Simulation summary

formula & space group & system & theory & remark & result \\
\hline
CaO$_{12}$Pd$_{3}$Ti$_{4}$ & Im$\bar{3}$ & Ti-site vanadium, 1 of 8 replaced & PBEsol+U & - & net spin moment of the cell 1.015 μB; largest spin moment on one atom 1.164 μB \\
Al$_{2}$InN$_{4}$Sc & Pmm2 & Al-site Zn (site 1 of 2), 1 of 8 replaced & mBJ & doubtful: the moment doesn't fit the electron count, so bands are partly filled on this k-mesh & net spin moment of the cell 0.630 μB; largest spin moment on one atom 0.112 μB \\
Ag3Ga2AlSe6 & I-4 & Hg substituting for Ga (site 2 of 3), 1 in 4 & HSE06 & doubtful & net spin moment of the cell 0.250 μB; largest spin moment on one atom 0.031 μB \\
YSc2Al3N6 & P-3m1 & neutral Sc vacancy, 48-atom cell & r2SCAN & doubtful: the moment doesn't fit the electron count, so bands are partly filled on this k-mesh & net spin moment of the cell 2.054 μB; largest spin moment on one atom 0.348 μB \\
rock-salt cadmium sulfide & - & Cd-site Ru, 1 of 27 replaced & r2SCAN & doubtful & net spin moment of the cell 0.496 μB; largest spin moment on one atom 0.342 μB \\
brannerite-type O$_{6}$Ti$_{2}$U & - & Ti-site Bi, 1 of 8 replaced & PBEsol & - & net spin moment of the cell 7 μB; largest spin moment on one atom 1.314 μB \\
Al$_{2}$AsP & P3m1 & Al-site Si (site 5 of 8), 1 of 32 replaced & r2SCAN+rVV10 & doubtful: the moment doesn't fit the electron count, so bands are partly filled on this k-mesh & net spin moment of the cell 0.778 μB; largest spin moment on one atom 0.117 μB \\
LiF2H & P63/mmc & neutral F vacancy, 32-atom cell & PBEsol & - & net spin moment of the cell 1 μB; largest spin moment on one atom 0.355 μB \\
CuF$_{6}$NaSr & P312 & neutral Cu self-interstitial, calculated in a cell of 27 atoms & PBEsol & - & net spin moment of the cell 5 μB; largest spin moment on one atom 0.940 μB \\
Ag$_{2}$AlAsS$_{4}$ & P1 & As-site Ge, 1 of 4 replaced & DSH & - & net spin moment of the cell 1 μB; largest spin moment on one atom 0.201 μB \\
cubic barium disilicide & - & Si-site Cr, 1 of 16 replaced & LDA & doubtful & net spin moment of the cell 4.002 μB \\
silver bismuth tungstate & C2/m & neutral vacancy on the W sublattice (4-fold site), calculated in a cell of 24 atoms & mBEEF & - & net spin moment of the cell 2.001 μB; largest spin moment on one atom 0.384 μB \\